Computed values

r2SCAN+U+rVV10 predicts that FeF₂·2H₂O (C2/m, No. 12) has a per-atom electron population of the occupied Fe(3d) states of 6.2, an occupied Fe 3d band center relative to the valence band maximum of -3.25 eV, a per-atom electron population of the occupied O(2p) states of 5.1, an occupied O 2p band center relative to the valence band maximum of -5.79 eV, a per-atom electron population of the occupied H(1s) states of 0.3 and an occupied H 1s band center relative to the valence band maximum of -8.91 eV.

r2SCAN+U predicts that HgZnCoF6 (P-31c) has a per-atom electron population of the occupied F(2p) states of 5.7 and an occupied F 2p band center relative to the valence band maximum of -3.91 eV.

r2SCAN+rVV10 gives NbCoTe₂ (P3m1, No. 156) a per-atom electron population of the occupied Co(3d) states of 8.0, an occupied Co 3d band center relative to the valence band maximum of -1.90 eV, a per-atom electron population of the occupied Nb(4d) states of 4.3, an occupied Nb 4d band center relative to the valence band maximum of -2.71 eV, a per-atom electron population of the occupied Te(5s) states of 1.8 and an occupied Te 5s band center relative to the valence band maximum of -11.59 eV.

r²SCAN predicts that Pt₂Sc₅Te₂ (Cmce, No. 64) has a per-atom electron population of the occupied Sc(3d) states of 1.8, an occupied Sc 3d band centre relative to E_F of -2.25 eV, a per-atom electron population of the occupied Pt(5d) states of 8.9, an occupied Pt 5d band centre relative to E_F of -3.80 eV, a per-atom electron population of the occupied Te(5s) states of 1.7 and an occupied Te 5s band centre relative to E_F of -12.28 eV.